Computed values

Within mBJ, ScSi2VO8 [I-4m2, no. 119] is found to have a calculated E_g^dir of 1.732 eV.

Within HSE06 hybrid DFT, a 2D sheet of ordered W0.5Mo0.5O2 is found to have a calculated E_g^dir of 2.514 eV.

SnCdO2 [P4mm, no. 99] (cell parameters taken from MgSnO2) was studied in DFT (PBE), where its calculated E_g^dir equals 0.957 eV.

Within DFT (PBE), InRb3O2 [R-3c, no. 167] (remark: doubtful: the gap is so narrow that the bands may be crossed or inverted) is found to have a calculated E_g^dir of 0.164 eV.

Within HSE03, Ti2Si3C5 [P3m1] (+2.4% uniaxial strain along [1-100], other dimensions held) is found to have a calculated E_g^dir of 1.678 eV.

ordered Zr0.25Ti0.75O2 [P2, no. 3] (+0.8% strain applied along the [001] axis) was studied in HSE03, where its calculated E_g^dir equals 4.071 eV.

ordered Sn0.5Si0.5C [P-6m2, no. 187] (cell parameters taken from GeSiC2) was studied in rev-vdW-DF2, where its calculated E_g^dir equals 1.072 eV.

alpha-AlLiO2 [R-3m, no. 166] (at a pressure of 6 GPa) was studied in GW (G0W0 from PBE), where its calculated E_g^dir equals 9.524 eV.

Within GW (G0W0 from PBEsol), ordered Sn0.5Si0.5O2 [Cmmm, no. 65] is found to have a calculated E_g^dir of 3.720 eV.

Within DFT (PBEsol), ordered Mg0.4Zn0.6Se [R3m, no. 160] (cell parameters taken from Mg2Zn3S5) is found to have a calculated E_g^dir of 2.058 eV.

Within DFT (PBE), Ti2HfPb3O9 [P4/mmm, no. 123] is found to have a calculated E_g^dir of 1.652 eV.

Within DFT (PBE), K2SiO3 [Cmc21, no. 36] is found to have a calculated E_g^dir of 4.058 eV.